Simulation summary

| formula | symmetry | system | method | density of states within about 0.4 eV of the Fermi energy [states/eV per atom] |
|---|---|---|---|---|
| ordered TiMo$_{4}$Ge$_{1.5}$Si$_{1.5}$ | P1, No. 1 | neutral Ti on the Ge site (next to 2 Ge and 8 Mo), cell size N$_{atoms}$ = 32 | TM | 0.614 |
| Y$_{8}$Ni | P$\bar{6}$2m, No. 189 | - | N12 | 1.318 |
| hexagonal Pd$_{2}$Ge | - | Pd-site Ag (11-fold site), 8.33% Ag-doped | hybrid DFT (HSE06) | 0.143 |
| Ru$_{2}$Cu$_{7}$Al$_{3}$ | P3m1, No. 156 | - | r2SCAN+SOC | 0.460 |